Simulation summary

gas-phase ion-pair formation e⁻ + MoMe(CO)2 → Mo(CO)2⁺ + CH3⁻ + e⁻ / r²SCAN-D4//ωB97X-D3(BJ) (remark: not checked against measurements) / reaction threshold energy from thermochemistry at 0 K: 9.92 eV
gas-phase dissociative ionization e⁻ + ReO(NMe2) → Re(NMe2)⁺ + O + 2 e⁻ / r²SCAN-D4//ωB97X-D3(BJ) (remark: not checked against measurements; a ground state's spin is unsure) / reaction threshold energy from thermochemistry at 0 K: 13.83 eV
NH₂⁻ + WF₄ fragmentation channel in DEA to gaseous WF₄(NH₂) / PBE0-D3(BJ)//ωB97X-D3(BJ) (remark: not checked against measurements) / reaction threshold energy from thermochemistry at 0 K: 3.17 eV
the gas-phase ion-pair formation e⁻ + SiH2(AsH3) → SiH2⁻ + AsH3⁺ + e⁻ / B2GP-PLYP-D3(BJ)//ωB97X-D3(BJ) (remark: not checked against measurements) / reaction threshold energy from thermochemistry at 0 K: 9.44 eV
dissociative ionization of gaseous CrBr₃ into CrBr₂ + Br⁺ + 2 e⁻ by electron impact / CCSD(T)//ωB97X-D3(BJ) (remark: not checked against measurements; some of this molecule's thresholds have a large triples correction) / reaction threshold energy from thermochemistry at 0 K: 13.95 eV
gas-phase dissociative electron attachment e⁻ + Mg(OMe)2 → Mg(OMe) + OCH3⁻ / B2GP-PLYP-D3(BJ)//ωB97X-D3(BJ) (remark: not checked against measurements) / reaction threshold energy from thermochemistry at 0 K: 2.54 eV
the gas-phase dissociative ionization e⁻ + AlCpMe2 → AlMe2 + Cp⁺ + 2 e⁻ / ωB97M-V//ωB97X-D3(BJ) (remark: not checked against measurements) / reaction threshold energy from thermochemistry at 0 K: 11.83 eV
electron-induced cleavage of a free Ir(CO)₃ molecule into neutral Ir(CO)₂, the CO⁺ fragment ion and 2 outgoing electrons / r²SCAN-D4//ωB97X-D3(BJ) (remark: not checked against measurements) / reaction threshold energy from thermochemistry at 0 K: 15.65 eV